compound; symmetry; case; theory; surface energy of the lowest termination of (001) at the N-rich limit [J/m²]; work function of the lowest termination of (001) at the N-rich limit [eV]
η-Hf3N2; R-3m; face: (0 0 1), rich: N; DFT (r2SCAN); 2.63; 4.62
413 MAX phase AlTi₄N₃; -; face: (0 0 1), rich: N; DFT (r2SCAN); 1.94; 4.04
ScHf4N4; I4/m; face: (0 0 1), rich: N; DFT (r2SCAN); 1.65; 2.54